| Compound | Case | Method | Remark | Uncorrected energy cost of removing oxygen from the stoichiometric interface, with O2 at 0 K as reference [eV per O removed] |
|---|---|---|---|---|
| polar orthorhombic Hf0.5Zr0.5O2(001) thin film (space group Pca2_1) with silicon-terminated CoSi2(001) top and bottom electrodes shorted together | 8 cation planes thick, ordered alloy, fluorite-type CoSi2 strained to fit the film, abrupt single-domain model, polarization counted from cubic fluorite, with 1/2 O removed for each outermost cation at its top interface, polarized away from the top interface | RPBE on r2SCAN+rVV10 geometries | not checked against measurements; the electrode is strained by up to 5.1%; includes any change in the interface's reconstruction | 3.73 |
| a shorted capacitor of polar (Pca21) HfO2 (001) between Ti-ended TiN(111) electrodes | 8 cation planes thick, rock-salt TiN strained to fit the film, abrupt single-domain model, polarization counted from cubic fluorite, with 1/2 O removed for each outermost cation at its top interface, polarized toward the top interface | RPBE on r2SCAN+rVV10 geometries | not checked against measurements; includes any change in the interface's reconstruction | 4.85 |
| zero-bias junction of FE ZrO2(001) (Pca2_1) with Ti-terminated TiN(111) on both sides | 8 cation planes thick, rock-salt TiN strained to fit the film, abrupt single-domain model, polarization counted from cubic fluorite, with 1/2 O removed for each outermost cation at its top interface, polarized away from the top interface | PBEsol on r2SCAN+rVV10 geometries | not checked against measurements; includes any change in the interface's reconstruction | 5.06 |
| shorted Hf0.5Zr0.5O2 FeCAP (Pca21 phase, (001) orientation) with RuAl(110) on both sides | 8 cation planes thick, ordered alloy, CsCl-type RuAl strained to fit the film, abrupt single-domain model, polarization counted from cubic fluorite, with 1/2 O removed for each outermost cation at its top interface, polarized toward the top interface | spin-polarized r2SCAN+rVV10 on geometries relaxed without spin | not checked against measurements; includes any change in the interface's reconstruction | 4.13 |
| a shorted capacitor of polar (Pca21) Hf0.5Zr0.5O2 (111) between Rh(111) electrodes | 6 cation planes thick, ordered alloy, fcc Rh strained to fit the film, abrupt single-domain model, polarization counted from cubic fluorite, with 1/2 O removed for each outermost cation at its top interface, polarized away from the top interface | RPBE on r2SCAN+rVV10 geometries | not checked against measurements; includes any change in the interface's reconstruction | 2.81 |